Simulation summary

When the Fe_Cu defect in tetragonal Cu2O2Sr [I4_1/amd] (1/12 substitution) is calculated with PBEsol, the ΔE_sub is 0.7 eV.
When the Pt_Pd defect (next to 3 Al and 8 Mg) in hexagonal ordered Mg2PdGa0.5Al0.5 [P-6m2] (1/8 substitution) is calculated with HSE06, the ΔE_sub is -0.9 eV.
When the S_Se defect (site 4 of 10) in triclinic Nb3Se5 [P1] (1/30 substitution) is calculated with r2SCAN, the ΔE_sub is -0.4 eV.
When the Si_P defect (next to 3 P) in monoclinic P2Se [P2_1/m] (1/16 substitution) is calculated with vdW-DF (remark: doubtful: it includes the strain energy of another functional's geometry), the ΔE_sub is 0.6 eV.
We ran HSE06 on the Nb_Ti defect (next to 3 C and 1 N) in monoclinic C3N2Ti8 [C2/m] (1/16 substitution) (remark: doubtful: it includes the strain energy of another functional's geometry) and found that its ΔE_sub is 0.4 eV.
We ran SCAN+rVV10 on the As_S defect (site 3 of 3) in alpha-Gd2S3 (1/24 substitution) (remark: doubtful: it includes the strain energy of another functional's geometry) and found that its ΔE_sub is 3.0 eV.
When the Lu_Hf defect in monoclinic BiHf2NaO6 [C2/m] (1/6 substitution) is calculated with r2SCAN (remark: doubtful), the ΔE_sub is 1.9 eV.
We ran HSE06 on the Pt_Nb defect in ferroelectric LiNbO3 [R3c] (1/8 substitution) (remark: doubtful: it includes the strain energy of another functional's geometry) and found that its ΔE_sub is 10.1 eV.